DFT results

Co5GaSc6 (space group Immm)
functional: r²SCAN
Fermi-level DOS projected onto Sc 3d orbitals (per eV per Sc atom): 0.45
Fermi-level DOS projected onto Co 3d orbitals (per eV per Co atom): 0.21
Fermi-level DOS projected onto Ga 4s orbitals (per eV per Ga atom): 0.016
Fermi-level DOS projected onto Ga 4p orbitals (per eV per Ga atom): 0.32

Cu2LaZn3 (space group P6/mmm)
functional: r²SCAN
Fermi-level DOS projected onto La 5d orbitals (per eV per La atom): 1.11
Fermi-level DOS projected onto La 4f orbitals (per eV per La atom): 0.12
Fermi-level DOS projected onto Cu 3d orbitals (per eV per Cu atom): 0.094
Fermi-level DOS projected onto Zn 3d orbitals (per eV per Zn atom): 0.009

Ir2Te2Y5 (space group Cmce)
functional: r²SCAN+rVV10
Fermi-level DOS projected onto Y 4d orbitals (per eV per Y atom): 0.58
Fermi-level DOS projected onto Ir 5d orbitals (per eV per Ir atom): 0.14
Fermi-level DOS projected onto Te 5s orbitals (per eV per Te atom): 0.007
Fermi-level DOS projected onto Te 5p orbitals (per eV per Te atom): 0.081

PtZn2 (space group Pnma)
functional: r²SCAN
Fermi-level DOS projected onto Pt 5d orbitals (per eV per Pt atom): 0.17
Fermi-level DOS projected onto Zn 3d orbitals (per eV per Zn atom): 0.006

Zr4FeAu (space group P4/mcc)
functional: r²SCAN
Fermi-level DOS projected onto Zr 4d orbitals (per eV per Zr atom): 0.68
Fermi-level DOS projected onto Fe 3d orbitals (per eV per Fe atom): 0.41
Fermi-level DOS projected onto Au 5d orbitals (per eV per Au atom): 0.069

Ag5Pt7 (space group Pmm2)
functional: r²SCAN
Fermi-level DOS projected onto Pt 5d orbitals (per eV per Pt atom): 1.01
Fermi-level DOS projected onto Ag 4d orbitals (per eV per Ag atom): 0.078

MgScSe2 (space group P-3m1)
functional: r²SCAN
Fermi-level DOS projected onto Sc 3d orbitals (per eV per Sc atom): 1.20
Fermi-level DOS projected onto Se 4p orbitals (per eV per Se atom): 0.045

Ce2Si7 (space group Cmmm)
functional: r²SCAN
Fermi-level DOS projected onto Ce 5d orbitals (per eV per Ce atom): 0.39
Fermi-level DOS projected onto Ce 4f orbitals (per eV per Ce atom): 1.82
Fermi-level DOS projected onto Si 3p orbitals (per eV per Si atom): 0.25

Au2BiIn (space group Pmmn)
functional: r²SCAN
Fermi-level DOS projected onto Au 5d orbitals (per eV per Au atom): 0.089
Fermi-level DOS projected onto In 5s orbitals (per eV per In atom): 0.11
Fermi-level DOS projected onto In 5p orbitals (per eV per In atom): 0.37
Fermi-level DOS projected onto Bi 6s orbitals (per eV per Bi atom): 0.030
Fermi-level DOS projected onto Bi 6p orbitals (per eV per Bi atom): 0.53

Ga2Sc8Zn (space group C2/m)
functional: r²SCAN
Fermi-level DOS projected onto Sc 3d orbitals (per eV per Sc atom): 0.77
Fermi-level DOS projected onto Zn 3d orbitals (per eV per Zn atom): 0.013
Fermi-level DOS projected onto Ga 4s orbitals (per eV per Ga atom): 0.009
Fermi-level DOS projected onto Ga 4p orbitals (per eV per Ga atom): 0.13

HfZrGa (space group Fmmm)
functional: r²SCAN
Fermi-level DOS projected onto Hf 5d orbitals (per eV per Hf atom): 1.07
Fermi-level DOS projected onto Zr 4d orbitals (per eV per Zr atom): 0.85
Fermi-level DOS projected onto Ga 4s orbitals (per eV per Ga atom): 0.019
Fermi-level DOS projected onto Ga 4p orbitals (per eV per Ga atom): 0.31

La2In3Si (space group Pmm2)
functional: r²SCAN
Fermi-level DOS projected onto La 5d orbitals (per eV per La atom): 0.75
Fermi-level DOS projected onto La 4f orbitals (per eV per La atom): 0.079
Fermi-level DOS projected onto In 5s orbitals (per eV per In atom): 0.027
Fermi-level DOS projected onto In 5p orbitals (per eV per In atom): 0.18
Fermi-level DOS projected onto Si 3p orbitals (per eV per Si atom): 0.12